Computed values

At the r2SCAN with HSE06's shift level, amorphous Si64La22Mg8K6 oxide (remark: a learned potential made the glass) shows a n(633 nm) of 1.647.

At the a learned potential level, amorphous As19Te62.4S18.6 shows a ρ of 5.122 g/cm3, a number density (ρ_N) of 30.91 atoms/nm³ and an average CN of 2.46.

At the r2SCAN+rVV10 level, melt-quenched amorphous Ta14.2Hf13.6Zr3.1O69 (remark: a learned potential made the glass) shows a ρ of 8.328 g/cm3, an E of 126 GPa, a mean cation coordination number of 6.19, a mean bond length of 2.051 Å and a formation energy of -3.38 eV per atom.

According to r2SCAN+rVV10, melt-quenched amorphous Si20.6Y7.7Mg7.3Ba4.9O48.8N10.7 (remark: a learned potential made the glass) has a ρ of 3.759 g/cm3, an E of 99.2 GPa, a mean cation coordination number of 5.13, a mean bond length of 2.123 Å and a formation energy of -2.86 eV per atom.

At the r2SCAN with HSE06's shift level, amorphous Ge9In6Se66Te19 (remark: a learned potential made the glass; this method failed a lab check: Tauc gap, between like materials) shows a calculated band gap energy by the Tauc method of 1.14 eV.

At the r2SCAN meta-GGA level, melt-quenched amorphous silicon-selenium-sulfur (6 at.% Si, 73 at.% Se and 21 at.% S) (remark: a learned potential made the glass) shows a zero-frequency dielectric constant of 7.23.

According to r2SCAN+rVV10, melt-quenched amorphous Ge27.6Ta4.9O67.5 (remark: a learned potential made the glass) has a ρ of 4.425 g/cm3, an E of 60.0 GPa, a mean cation coordination number of 4.36, a mean bond length of 1.795 Å and a formation energy of -1.93 eV per atom.

According to r2SCAN meta-GGA, amorphous iron-boron (88 at.% Fe and 12 at.% B) (remark: a learned potential made the glass) has a ρ of 7.460 g/cm3, a mean coordination number (MCN) of 12.3, a mean bond length of 2.516 Å and a formation energy of 0.0919 eV per atom.

According to r2SCAN meta-GGA, amorphous iron-silicon-phosphorus (79 at.% Fe, 5 at.% Si and 16 at.% P) (remark: a learned potential made the glass) has a ρ of 7.041 g/cm3, a mean coordination number (MCN) of 12.2, a mean bond length of 2.567 Å and a formation energy of -0.0998 eV per atom.

According to r2SCAN+rVV10, melt-quenched amorphous germanium-selenium (45 at.% Ge and 55 at.% Se) (remark: a learned potential made the glass) has a ρ of 4.620 g/cm3, an E of 24.7 GPa, a mean coordination number (MCN) of 2.89, a mean bond length of 2.466 Å and a formation energy of -0.150 eV per atom.

At the r2SCAN+rVV10 level, melt-quenched amorphous B24.4P5.3Mg5Si3.4O61.8 (remark: a learned potential made the glass) shows a ρ of 2.229 g/cm3, an E of 43.5 GPa, a mean cation coordination number of 3.55, a mean bond length of 1.535 Å and a formation energy of -2.59 eV per atom.

According to r2SCAN meta-GGA, melt-quenched amorphous Al24.8Si15.8O40.4N19 (remark: a learned potential made the glass) has a formation energy of -2.38 eV per atom.